1. zinc blende MgSe [F-43m]: DFT (PBEsol) magnetic moment per atom 0.00 μB/atom
2. tetragonal BaPbTi2O6 [P4mm]: r2SCAN meta-GGA magnetic moment per atom 0.00 μB/atom
3. cubic Sc2MgIn [Fm-3m]: r2SCAN meta-GGA magnetic moment per atom 0.00 μB/atom
4. tetragonal CaCo4As3 [P4/mmm]: DFT (PBE) magnetic moment per atom 0.00 μB/atom